DFT results

We ran PBEsol on ordered La3Zn1.5Cd0.5 (Amm2) and found that its longitudinal speed of sound in a polycrystal is 2.961 km/s, its transverse speed of sound in a polycrystal is 1.748 km/s and its elastic Debye temperature is 191.2 K. When ScBiS3 (R3c) is calculated with rVV10 (remark: doubtful: it includes the strain energy of another functional's geometry), the formation energy is -1.3 eV/atom. When Li5Zn4 (P-3m1) is calculated with PBEsol, the density of states within about 0.2 eV of the Fermi level is 0.337 states/eV per atom. We ran r2SCAN+D3(BJ) on tetradymite-type Bi2Te2Se (R-3m) (-3% uniaxial strain along [1-100]) and found that its volume is 33 Å³/atom. We ran HSE06+D3(BJ) on H4SnP2F2 (C2/m) and found that its electron effective mass is 0.29 m_e. When SrTiO3 (Imma) is calculated with PBEsol, the highest zone-centre vibration of the computed cell is 820.8 cm⁻¹. When Zr2NbAu (P4/mmm) is calculated with PBEsol, the elastic constant C33 is 173.3 GPa, the elastic constant C44 is 62.59 GPa, the Poisson's ratio (Hill average) is 0.367, the longitudinal speed of sound in a polycrystal is 4.372 km/s, the transverse speed of sound in a polycrystal is 2.002 km/s and the elastic Debye temperature is 250.3 K. When LaRu2GeAs (I4mm) is calculated with optB86b-vdW, the formation energy is -0.7 eV/atom. When ordered Mg0.75Zn0.25Se (R-3m) (at 2.5 gigapascals) is calculated with PBEsol, the volume is 19 Å³/atom. When ordered AlAs0.75Sb0.25 (P-4m2) is calculated with r2SCAN (remark: without LO-TO splitting), the highest zone-center phonon is 380 cm-1. When Bi3O4I (P4/mmm) is calculated with SevenNet-0 (machine-learned potential), the shear modulus (Hill average) is 21.94 GPa, the Young's modulus (Hill average) is 57.30 GPa, the elastic constant C11 is 109.5 GPa, the elastic constant C12 is 68.54 GPa, the elastic constant C13 is 19.87 GPa and the elastic constant C33 is 56.26 GPa. We ran HSE06 on YSc2InN4 (Pmmm) (ε_biax = +1.5% in the (010) plane) and found that its calculated band gap is 1.7 eV.